Formula	Case	Method	Remark	Result
Si(100)-(2×1), with one H on each dimer atom	etch step (*Si)2(*SiH)SiH + HCl(g) → (*Si)2SiHCl + *SiH2 (HCl breaking the Si-Si dimer bond; doped with P; P in place of a subsurface Si, two bonds from the site), 1.18 nm² cell	HSE06-D3(BJ)//r2SCAN+rVV10	not checked against measurements; a state is metallic, and so sensitive to the k-mesh; its electronic state is in doubt	ΔE_ads prior to reaction (< 0 when bound) -0.18 eV
2×1-reconstructed Si(001) with rebonded SB steps, otherwise H-terminated	reaction Si2H6(g) → SiH3* + SiH3* (dissociative adsorption; SiH3 goes to the Si atom and SiH3 to the Ge atom) at two neighbouring rebonded atoms at a step's foot (bare Si and bare Ge), 4.73 nm² surface cell	HSE06-D3(BJ)//r2SCAN+rVV10	not checked against measurements	adsorption energy of the reactant before it reacts (negative values mean binding) -0.72 eV; E_rxn (product vs. separated reactants) -2.75 eV
amorphous SiO2 with a surface OH density of 4.1 nm⁻²	etch step (*O)2Si(OH)2 + H2O(g) → (*O)Si(OH)3 + *OH (H2O breaking the Si-O back bond; once the site has reacted with 1 H2O), reacting Si initially has O nearest neighbors at 1.62, 1.63, 1.63 and 1.64 Å and loses its bond to the one at 1.63 Å, 1.45 nm² cell	HSE06-D3(BJ)//r2SCAN+rVV10 with a ωB97M-V cluster correction	not checked against measurements; one patch of a glass that a learned potential made; one site of one small amorphous model; the surface is metastable, as it has a lower form	ΔE_ads prior to reaction (< 0 when bound) -0.72 eV; energy of reaction (infinitely separated reactants to product) -0.41 eV